Computed values

Formula & Symmetry & System & Method & Remark & Net moment [μB/atom] \\
\hline
Ruddlesden-Popper Sr$_2$MnO$_4$ & - & +2.4% isotropic strain within the (100) plane & HSE06 hybrid DFT & not the ground state & 0.4 \\
CuAl2-type FeGe$_2$ & - & under an applied pressure of 9 GPa & PBEsol+SOC & - & 0.3 \\
Cu$_6$SiO$_8$ & F$\bar{4}$3m & - & PBEsol+SOC & - & 0.3 \\
CdMnS2 & Pmm2 & - & AK13 & not the ground state & 1.2 \\
Sr3V2O6 & I4/mmm & - & DFT (PBEsol) & - & 0.2 \\
Cd$_3$Mn$_3$Se$_4$Te$_2$ & P3m1 & - & HSE06 hybrid DFT & not the ground state & 1.2 \\
hexagonal InFeO3 & P63/mmc & at 6 GPa & HSE06 hybrid DFT & not the ground state & 1.0 \\
α-Sr2VO4 & I4/mmm & - & r2SCAN+D3(BJ)-ATM & - & 0.1 \\